wurtzite GaN co-doped with Sr (4.17% of cation sites) and Zr (4.17% of cation sites) (stress-free, one quasi-random Ga44Sr2Zr2N48 cell, single domain) was studied in DFT (LDA) (remark: not checked against measurements), where its piezoelectric tensor component e33 equals 1.03 C m⁻², its piezoelectric tensor component e31 equals -0.48 C m⁻², its piezoelectric tensor component e15 equals -0.34 C m⁻² and its effective piezoelectric stress coefficient e31,f of a clamped film equals -0.81 C m⁻².
Within r2SCAN on r2SCAN+rVV10 geometries, a surface N atom (bonded to H and Si, and to Hf of the adsorbate; accepting an H bond from N; 0.1 Å above the adsorbate-free surface's top heavy atom) beside the adsorbed product of the step N-Hf(NEtMe)3* + NH3 → N-Hf(NH2)(NEtMe)2* + HNEtMe (earlier: Hf(NEtMe)4 binds at N-H and loses NEtMe as HNEtMe) on (0001) surface of β-Si₃N₄ with NH₂ and NH coverages of 6.0 and 6.0 nm⁻² (coverage 0.67 per nm²) (remark: the product may have lower forms) is found to have a ground-state q_Bader(N) of -1.80 e and a Bader atomic charge q(N) in the core-hole final state, hole charge counted of -1.47 e.
Within rev-vdW-DF2, the band of the Si-O stretch of O bonded to Hf and Si (mixed with the Hf-O stretch of O bonded to Hf and Si; one mode per cell) at the reacting site before the step Hf-O-H* + ZrCl4 → Hf-O-ZrCl3* + HCl (earlier: HfCl4 binds at O-H and loses Cl as HCl, then H2O replaces the grafted group's Cl with OH, releasing HCl (three times)) on Q³ α-cristobalite SiO₂(101) surface (4.9 SiOH nm⁻²) (1.6 nm² cell) is found to have a mean bond distance of the stretching bonds of 1.621 Å.
Within RPBE//r2SCAN+rVV10, the reaction Zr* + 4 F* + TMEDA(g) → Zr vacancy + ZrF4(TMEDA)(g) (TMEDA = tetramethylethylenediamine) at a top Zr atom (originally bonded to 6 F) on (100) crystal plane of beta-phase ZrF₄, as a surface (1.54 nm² cell) (remark: not checked against measurements) is found to have a net reaction energy per atom removed of -0.25 eV.
Within B2GP-PLYP-D3(BJ)//ωB97X-D3(BJ), the reaction WI₂(g) + e⁻ → WI⁺(g) + I(g) + 2e⁻ (remark: not checked against measurements; includes a large, rough spin-orbit shift) is found to have a 0 K thermochemical limit for the reaction of 10.84 eV.
Within HSE06 on r2SCAN+rVV10 geometries, a free-standing (0001) film of 2 cation layers cut from hexagonal (P-3m1) La2O3 (indexed on a 3.9 × 3.9 × 6.1 Å cell, bare) (remark: not checked against measurements; the k-mesh can miss a band edge) is found to have a mean IE of the two faces of 6.46 eV, an electron affinity referenced to the mean vacuum level of the two surfaces of 1.35 eV and a calculated bandgap (counting any surface states) of 5.11 eV.
Al(CH₃)₃* + TaCl₅* -> Al(CH₃)₃Cl* + TaCl₄* on Al-terminated Al₃Ta (110) was studied in optB88-vdW//rev-vdW-DF2 (remark: this method puts whole depositions too far uphill; the program warned about an electronic state), where its surface reaction energy ΔE, each adsorbate in its own cell equals -0.70 eV.
A top Sn atom (originally bonded to 6 F) carrying 2 hfac (the surface has 2 F fewer) on (001) SnF₄ (1.65 nm² cell) was studied in r2SCAN+rVV10, where its Bader charge of the Sn atom equals 2.75 e, its total Bader charge on the ligands equals -1.21 e, its outward shift of the Sn atom equals 1.24 Å, its shortest Sn-surface bond distance, d_min equals 2.16 Å and its number of surface bonds retained by the Sn atom equals 4.
Within rev-vdW-DF2, CH2CCH2 adsorbed on Mo(321) (remark: this method missed its lab check on binding energies) is found to have a Gibbs adsorption energy within the harmonic approximation at 200 °C and 10 Pa of -1.79 eV, a Gibbs adsorption energy within the harmonic approximation at 300 °C and 10 Pa of -1.52 eV and a Gibbs adsorption energy within the harmonic approximation at 400 °C and 10 Pa of -1.24 eV.
*IrCl₃ + *Zn → *IrCl₂ + *ZnCl on Ir(111) was studied in harmonic transition-state theory on RPBE//rev-vdW-DF2 (remark: the saddle is only one stage's, and another may be higher; DFT didn't follow the whole path), where its log10 k_fwd (s⁻¹ per site, unit coverages) at 200 °C equals 11.3, its log10 k_fwd (s⁻¹ per site, unit coverages) at 300 °C equals 11.5 and its log10 k_fwd (s⁻¹ per site, unit coverages) at 400 °C equals 11.7.
the second transition state in the aqueous cleavage of the In-O bond of In(OH)2(H2O)-OZn(OH)(H2O)2 (a cluster model of an oxide of In, Ga, Zn or Sn, such as IGZO or ITO) by HF with H3O⁺ (3 further explicit waters, etchant at 1 mol/L, its parts already together, a path on which the metal first binds the new group; at this point: 2 H transfers) was studied in ωB97M-V/SMD//B3LYP-D4, where its In(central)–O(leaving) Wiberg index equals 0.23, its intrinsic atomic orbital partial charge on the central indium atom equals 1.62 e and its IAO-derived partial atomic charge on the O being displaced equals -0.82 e.
Within B2GP-PLYP-D3(BJ)//ωB97X-D3(BJ), InF₃⁺ + InF₃⁻ pair formation from an isolated [InF₃]2 molecule under electron impact (remark: not checked against measurements) is found to have a 0 K thermochemical limit for the reaction of 12.81 eV.
the gas-phase reaction PMe2Br → PMe2 + Br was studied in a collision-limit estimate on ωB97M-V//PBE0-D3(BJ) (remark: not checked against measurements), where its log10 of an upper bound on the high-pressure rate constant in s⁻¹ at 200 °C equals -15.3, its log10 of an upper bound on the high-pressure rate constant in s⁻¹ at 300 °C equals -9.7 and its log10 of an upper bound on the high-pressure rate constant in s⁻¹ at 400 °C equals -5.9.
Within DD-PBE0 on r2SCAN+rVV10 geometries, a rutile cell of 12 TiO₂ formula units with 2 Ti replaced with Y and 1 O atom removed (lowest arrangement found, stress-free, space group P1) (remark: not checked against measurements; the rutile cell can't hold a distortion that may lower it) is found to have a calculated bandgap of 3.61 eV.
Within DFT (r2SCAN), an O atom (bonded to 2 In, 1 Ga and 1 Zn; 3.58 Å from the defect) at an O vacancy (charge 0; the missing O was bonded to 1 In, 1 Ga and 1 Zn; nearest metals In at 1.8 Å, Zn at 1.9 Å, Ga at 2.3 Å, In at 2.9 Å and In at 3.5 Å) in amorphous InGaZnO₄ (a-InGaZnO₄) (remark: not checked against measurements; a learned potential made the glass; with the core hole its sign may differ) is found to have an O 1s binding energy shift without final-state effects, relative to the O average in the defect-free film of 0.12 eV and an initial-state O 1s core-level shift (CLS) from the same atom's binding energy in the pristine structure of -0.07 eV.
Within optB88-vdW//rev-vdW-DF2, SiH₃F on the Ni/Si-terminated (111) surface of NiSi (remark: the same calculation in rev-vdW-DF2 missed its lab check) is found to have a binding energy to the surface (negative if bound) of -0.34 eV and an energy of formation from HF(g), SiH₄(g) and H₂(g) of -1.51 eV.